Computed values

We ran GGA-PBEsol on ZnCsP (P-6m2) (remark: without LO-TO splitting) and found that its highest phonon wavenumber at q = 0 (without LO–TO splitting) is 314 cm⁻¹.